DFT results

monoclinic K$_{3}$Tb$_{2}$DySe$_{6}$ (#12) / r2SCAN+rVV10 / electron mass (along a) 0.45 m_e / electron mass (along b) 0.45 m_e / electron mass (normal to the ab plane) 0.71 m_e
hexagonal LaCeH$_{2}$Se$_{2}$ (#187) / r²SCAN / electron mass (in the ab plane) 1.6 m_e / electron mass (along c) 1.1 m_e
HfVSi2O7 (C2) / r2SCAN+U / electron mass (at 18° from a) 0.77 m_e / electron mass (at 18° from the normal to the ab plane) 0.98 m_e / electron mass (along b) 1.0 m_e
Rb2Mg2BiAs (P4mm) / r2SCAN+rVV10 / electron mass (in the ab plane) 0.13 m_e / electron mass (along c) 0.15 m_e
monoclinic Rb$_{3}$Cd$_{2}$CrCl$_{9}$ (#12) / r2SCAN+U+rVV10 / electron mass (along b) 0.64 m_e / electron mass (at 2° from the normal to the ab plane) 0.77 m_e / electron mass (at 2° from a) 1.5 m_e
monoclinic Na$_{2}$Cu$_{3}$O$_{4}$ (#12) / r²SCAN / electron mass (along b) 1.9 m_e / electron mass (at 3° from c) 2.2 m_e / electron mass (at 3° from the normal to the bc plane) 10 m_e
Rb3SnS3 (C2/m) / r2SCAN+rVV10 / electron mass (at 8° from c) 0.79 m_e / electron mass (along b) 0.87 m_e / electron mass (at 8° from the normal to the bc plane) 1.5 m_e
tetragonal K$_{3}$PdH$_{5}$ (#127) / r²SCAN / electron mass (in the ab plane) 1.3 m_e / electron mass (along c) 0.89 m_e